Calculated properties

[r2SCAN+U] triclinic Fe2V3Sb(PO4)6 [P1]: electron effective mass for density of states calculations = 8.8 m_e, effective density of states for electrons at T = 300 K = 6.6e+20 cm⁻³, separation between the lowest conduction band and the next one of the same spin = 0.12 eV, energy of the opposite-spin conduction band minimum above the CBM = 0.12 eV, valence-band density-of-states effective mass = 12 m_e, N_v at 300 K = 9.8e+20 cm⁻³
[DFT (r2SCAN)] monoclinic Sr2YPuO6 [P2_1/c]: electron effective mass for density of states calculations = 35 m_e, effective density of states for electrons at T = 300 K = 5.2e+21 cm⁻³, separation between the lowest conduction band and the next one of the same spin = 0.00 eV, hole effective mass m_p* = 6.7 m_e, valence-band density-of-states effective mass = 6.6 m_e, N_v at 300 K = 4.3e+20 cm⁻³
[DFT (r2SCAN)] monoclinic Na2PaNpN4 [P2/m]: electron effective mass for density of states calculations = 11 m_e, effective density of states for electrons at T = 300 K = 9.2e+20 cm⁻³, separation between the lowest conduction band and the next one of the same spin = 0.00 eV, hole effective mass m_p* = 8.3 m_e, valence-band density-of-states effective mass = 11 m_e, N_v at 300 K = 8.9e+20 cm⁻³
[r2SCAN+rVV10] monoclinic Na2Al2Se3S [C2]: electron effective mass for density of states calculations = 0.25 m_e, effective density of states for electrons at T = 300 K = 3.2e+18 cm⁻³, energy offset of the second conduction band from the first = 0.52 eV, hole effective mass m_p* = 1.2 m_e, valence-band density-of-states effective mass = 1.5 m_e, N_v at 300 K = 4.8e+19 cm⁻³